Computed values

1. Rh<sub>3</sub>YSi<sub>2</sub> (Imma, #74): DFT-r2SCAN elastic stiffness constant C<sub>44</sub> 117 GPa, elastic stiffness constant C<sub>55</sub> 88.4 GPa, elastic stiffness constant C<sub>66</sub> 82.2 GPa
2. Ni<sub>2</sub>ZrSc (Amm2, #38): DFT-r2SCAN elastic stiffness constant C<sub>11</sub> 173 GPa, elastic stiffness constant C<sub>12</sub> 99.2 GPa, elastic stiffness constant C<sub>13</sub> 115 GPa, elastic stiffness constant C<sub>22</sub> 142 GPa, elastic stiffness constant C<sub>23</sub> 104 GPa, elastic stiffness constant C<sub>33</sub> 174 GPa
3. La3MgIr (P-1): DFT-r2SCAN elastic stiffness constant C<sub>45</sub> -5.2 GPa, elastic stiffness constant C<sub>46</sub> 1.9 GPa, elastic stiffness constant C<sub>56</sub> -2.6 GPa
4. C24H27NO6 (P1): r2SCAN+rVV10 elastic stiffness constant C<sub>11</sub> 19.6 GPa, elastic stiffness constant C<sub>12</sub> 10.3 GPa, elastic stiffness constant C<sub>13</sub> 9.6 GPa, elastic stiffness constant C<sub>22</sub> 15.7 GPa, elastic stiffness constant C<sub>23</sub> 11.8 GPa, elastic stiffness constant C<sub>33</sub> 25.5 GPa
5. MgNbRu2 (Fm-3m): DFT-r2SCAN elastic stiffness constant C<sub>11</sub> 328 GPa, elastic stiffness constant C<sub>12</sub> 141 GPa, elastic stiffness constant C<sub>44</sub> 86.6 GPa
6. TlYb<sub>2</sub> (Pnma, #62): DFT-r2SCAN elastic stiffness constant C<sub>44</sub> 25.6 GPa, elastic stiffness constant C<sub>55</sub> 17.1 GPa, elastic stiffness constant C<sub>66</sub> 24.3 GPa
7. Li2SeO4·H2O (P21): DFT-r2SCAN elastic stiffness constant C<sub>44</sub> 26.1 GPa, elastic stiffness constant C<sub>55</sub> 18.4 GPa, elastic stiffness constant C<sub>66</sub> 11.8 GPa, elastic stiffness constant C<sub>15</sub> -0.8 GPa, elastic stiffness constant C<sub>25</sub> 1.4 GPa, elastic stiffness constant C<sub>35</sub> 1.5 GPa
8. CaZrTi2O7 (P-1): DFT-r2SCAN elastic stiffness constant C<sub>45</sub> -0.5 GPa, elastic stiffness constant C<sub>46</sub> 0.5 GPa, elastic stiffness constant C<sub>56</sub> -1.5 GPa
9. Zn<sub>3</sub>AgSr<sub>2</sub> (Cm, #8): DFT-r2SCAN elastic stiffness constant C<sub>46</sub> 6.4 GPa
10. ScCuAgF<sub>6</sub> (C2/c, #15): DFT-r2SCAN elastic stiffness constant C<sub>11</sub> 78.5 GPa, elastic stiffness constant C<sub>12</sub> 49.0 GPa, elastic stiffness constant C<sub>13</sub> 29.8 GPa, elastic stiffness constant C<sub>22</sub> 96.2 GPa, elastic stiffness constant C<sub>23</sub> 35.2 GPa, elastic stiffness constant C<sub>33</sub> 38.0 GPa
11. RhFe<sub>8</sub>S<sub>8</sub> (Fmmm, #69): DFT-r2SCAN elastic stiffness constant C<sub>11</sub> 127 GPa, elastic stiffness constant C<sub>12</sub> 69.3 GPa, elastic stiffness constant C<sub>13</sub> 50.4 GPa, elastic stiffness constant C<sub>22</sub> 106 GPa, elastic stiffness constant C<sub>23</sub> 52.4 GPa, elastic stiffness constant C<sub>33</sub> 144 GPa
12. AlRbAs<sub>2</sub>O<sub>7</sub> (P-1, #2): DFT-r2SCAN elastic stiffness constant C<sub>45</sub> -2.7 GPa, elastic stiffness constant C<sub>46</sub> -0.1 GPa, elastic stiffness constant C<sub>56</sub> -1.7 GPa
13. Cr<sub>4</sub>YC<sub>4</sub> (I4/m, #87): DFT-r2SCAN elastic stiffness constant C<sub>16</sub> -3.7 GPa
14. ZnIrW (P4/nmm, #129): DFT-r2SCAN elastic stiffness constant C<sub>11</sub> 468 GPa, elastic stiffness constant C<sub>12</sub> 97.5 GPa, elastic stiffness constant C<sub>13</sub> 154 GPa, elastic stiffness constant C<sub>33</sub> 250 GPa, elastic stiffness constant C<sub>44</sub> 101 GPa, elastic stiffness constant C<sub>66</sub> 88.0 GPa
15. C<sub>20</sub>H<sub>31</sub>N<sub>8</sub>O<sub>11</sub>V<sub>3</sub>Zn<sub>2</sub> (P1, #1): r2SCAN+rVV10 elastic stiffness constant C<sub>45</sub> -1.5 GPa, elastic stiffness constant C<sub>46</sub> 4.2 GPa, elastic stiffness constant C<sub>56</sub> 1.7 GPa
16. β-indium(III) sulfide: DFT-r2SCAN elastic stiffness constant C<sub>11</sub> 96.7 GPa, elastic stiffness constant C<sub>12</sub> 27.6 GPa, elastic stiffness constant C<sub>13</sub> 48.0 GPa, elastic stiffness constant C<sub>33</sub> 73.8 GPa, elastic stiffness constant C<sub>44</sub> 33.6 GPa, elastic stiffness constant C<sub>66</sub> 10.6 GPa
17. NbO2 (P21/c): DFT-r2SCAN elastic stiffness constant C<sub>11</sub> 309 GPa, elastic stiffness constant C<sub>12</sub> 125 GPa, elastic stiffness constant C<sub>13</sub> 140 GPa, elastic stiffness constant C<sub>22</sub> 270 GPa, elastic stiffness constant C<sub>23</sub> 130 GPa, elastic stiffness constant C<sub>33</sub> 220 GPa
18. HgIn<sub>2</sub>Se<sub>4</sub> (mercury indium selenide) (I-4, #82): r2SCAN+rVV10 elastic stiffness constant C<sub>16</sub> 0.5 GPa
19. HfSc<sub>5</sub>P<sub>6</sub> (C2/m, #12): DFT-r2SCAN elastic stiffness constant C<sub>46</sub> 19.8 GPa
20. Sr3Zn4Ga2 (C2/m): DFT-r2SCAN elastic stiffness constant C<sub>46</sub> 9.4 GPa
21. Sc4Mg5Pd2 (P2/m): DFT-r2SCAN elastic stiffness constant C<sub>44</sub> 28.9 GPa, elastic stiffness constant C<sub>55</sub> 26.2 GPa, elastic stiffness constant C<sub>66</sub> 11.3 GPa, elastic stiffness constant C<sub>15</sub> -3.9 GPa, elastic stiffness constant C<sub>25</sub> 5.1 GPa, elastic stiffness constant C<sub>35</sub> 6.1 GPa
22. Sn<sub>2</sub>In<sub>4</sub>Ba<sub>3</sub> (C2/m, #12): DFT-r2SCAN elastic stiffness constant C<sub>11</sub> 56.4 GPa, elastic stiffness constant C<sub>12</sub> 23.5 GPa, elastic stiffness constant C<sub>13</sub> 13.5 GPa, elastic stiffness constant C<sub>22</sub> 80.2 GPa, elastic stiffness constant C<sub>23</sub> 18.9 GPa, elastic stiffness constant C<sub>33</sub> 73.3 GPa
23. BiLuO<sub>4</sub> (P2/c, #13): DFT-r2SCAN elastic stiffness constant C<sub>46</sub> -3.8 GPa
24. Zn<sub>2</sub>MgCaO<sub>4</sub> (I-42m, #121): DFT-r2SCAN elastic stiffness constant C<sub>11</sub> 175 GPa, elastic stiffness constant C<sub>12</sub> 110 GPa, elastic stiffness constant C<sub>13</sub> 111 GPa, elastic stiffness constant C<sub>33</sub> 97.8 GPa, elastic stiffness constant C<sub>44</sub> 55.9 GPa, elastic stiffness constant C<sub>66</sub> 45.5 GPa